{"formula": "product complex of the gas-phase reaction Al(CH3CH(CH3)O)(CH3)2 + Si(OCH3)(OSiH3)3 → Al(CH3O)(CH3)2 + Si(OSiH3)3(OCH(CH3)2)", "case": "singlet; second reactant: a molecular model of a methoxy group; surface modeled: silica", "xc": "ωB97X-D3(BJ)", "length of the Al–O bond that is cleaved in the reaction [Å]": 1.93, "MBO(Al–O) for the bond broken during the reaction": 0.48, "length of the Si–O bond that is cleaved in the reaction [Å]": 2.87, "MBO(Si–O) for the bond broken during the reaction": 0.00, "r(Al–O) for the bond made in the reaction [Å]": 1.77, "bond order (Mayer) of the Al–O bond formed on going from reactants to products": 0.79}
{"formula": "gaseous Al(OH)", "xc": "PBE0-D3(BJ)", "central-atom-to-ligand Al-O distance [Å]": 1.678, "intrinsic atomic orbital (IAO) charge of the central Al atom [e]": 0.51, "Bader partial charge on the Al centre [e]": 0.89}
{"formula": "first transition state in the aqueous cleavage of the Al-O bond of Al(OH)2(H2O)-OSi(OH)3 (a cluster model of a silicate of Al) by HF2⁻ with NH4⁺", "case": "3 further explicit waters, etchant at 1 mol/L, its parts already together, a path on which the metal first binds the new group; at this point: Al-F forms and H transfer", "xc": "B3LYP-D4/C-PCM", "Al–O distance to the leaving group [Å]": 1.749, "magnitude of the imaginary wavenumber [cm-1]": 134, "length of the forming Al–F bond [Å]": 2.606, "attack angle relative to the bond to the leaving group [deg]": 81}
{"formula": "gas-phase protolysis Al(N(CH3)2)3 + CH3OH → Al(N(CH3)2)2(CH3O) + HN(CH3)2", "xc": "ωB97X-D3(BJ)", "new Al–O bond length in the first product [Å]": 1.70, "Mayer bond index for the Al-O bond formed in the first product": 1.13, "Hirshfeld atomic charge of aluminum in product 1 [e]": 0.62, "new H–N bond length in the second product [Å]": 1.01, "Mayer bond order of the new H-N bond in the second product": 0.98}
{"formula": "gaseous Al(acac)2⁺", "case": "singlet, cation of: bis(acetylacetonato)aluminium", "xc": "ωB97X-D3(BJ)", "distance from the aluminum centre to a ligand oxygen atom [Å]": 1.759, "narrowest O–Al–O angle [deg]": 100, "max. bond angle O-Al-O [deg]": 114}
{"formula": "intermediate in the aqueous cleavage of the Al-O bond of [Al(OH)3-OSi(OH)3]⁻ (a cluster model of a silicate of Al) by F⁻", "case": "3 further explicit waters, etchant at 1 mol/L, a path on which the metal first binds the new group; at this point: with the bond whole and a new group other than water on the metal", "xc": "B3LYP-D4/C-PCM", "remark": "continuum solvation is poor at so high a charge", "Al–O distance to the leaving group [Å]": 1.743, "new-bond length d(Al–F) [Å]": 1.720, "angle between the newly formed bond and the leaving-group bond [deg]": 108}
{"formula": "the reactant complex of the gas-phase reaction Al(CH3CH(CH3)O)(CH3)2 + Si(O)(OSiH3)2 → Al(OSi(OSiH3)2(OCH(CH3)2))(CH3)2", "case": "singlet; second reactant: a molecular model of a silanone, which is an Si=O; surface modeled: silica", "xc": "ωB97X-D3(BJ)", "length of the Al–O bond that is cleaved in the reaction [Å]": 1.88, "MBO(Al–O) for the bond broken during the reaction": 0.56, "r(Al–O) for the bond made in the reaction [Å]": 3.87, "bond order (Mayer) of the Al–O bond formed on going from reactants to products": 0.00, "r(Si–O) for the bond made in the reaction [Å]": 1.72, "bond order (Mayer) of the Si–O bond formed on going from reactants to products": 0.79}
{"formula": "first intermediate of Al–O bond scission in AlF₂(H₂O)-OAl(OH)₂(H₂O) (Al₂O₃ cluster model) by aqueous HF₂⁻", "case": "3 further explicit waters, etchant at 1 mol/L, a path on which the metal first binds the new group; at this point: with the bond whole and a new group other than water on the metal", "xc": "B3LYP-D4/C-PCM", "Al–O distance to the leaving group [Å]": 1.951}
{"formula": "gaseous Al(acac)3", "case": "acac: acetylacetonato", "xc": "PBE0-D3(BJ)", "central-atom-to-ligand Al-O distance [Å]": 1.882, "intrinsic atomic orbital (IAO) charge of the central Al atom [e]": 1.31, "Bader partial charge on the Al centre [e]": 2.60}
{"formula": "second transition state in the aqueous cleavage of the Al-O bond of Al(OH)2(H2O)-OSi(OH)3 (a cluster model of a silicate of Al) by HBr", "case": "3 further explicit waters, etchant at 1 mol/L, its parts already together, a path on which the metal first binds the new group; at this point: Al-O breaks", "xc": "B3LYP-D4/C-PCM", "Al–O distance to the leaving group [Å]": 2.499, "magnitude of the imaginary wavenumber [cm-1]": 86}
{"formula": "intermediate of the gas-phase reaction Al(CH3CH(CH3)O)(CH3)2 + Si(OCH3)(OSiH3)3 → Al(CH3O)(CH3)2 + Si(OSiH3)3(OCH(CH3)2)", "case": "singlet, with both the old and the new bonds; second reactant: a molecular model of a methoxy group; surface modeled: silica", "xc": "ωB97X-D3(BJ)", "length of the Al–O bond that is cleaved in the reaction [Å]": 1.88, "MBO(Al–O) for the bond broken during the reaction": 0.55, "length of the Si–O bond that is cleaved in the reaction [Å]": 1.91, "MBO(Si–O) for the bond broken during the reaction": 0.63, "r(Al–O) for the bond made in the reaction [Å]": 1.83, "bond order (Mayer) of the Al–O bond formed on going from reactants to products": 0.66}
{"formula": "first transition state in the aqueous cleavage of the Al-O bond of [Al(OH)3-OSi(OH)3]⁻ (a cluster model of a silicate of Al) by HCl", "case": "3 further explicit waters, etchant at 1 mol/L, its parts already together, a path on which the metal first binds the new group; at this point: Al-Cl forms and H transfer", "xc": "B3LYP-D4/C-PCM", "Al–O distance to the leaving group [Å]": 1.905, "magnitude of the imaginary wavenumber [cm-1]": 532, "length of the forming Al–Cl bond [Å]": 2.629, "attack angle relative to the bond to the leaving group [deg]": 179}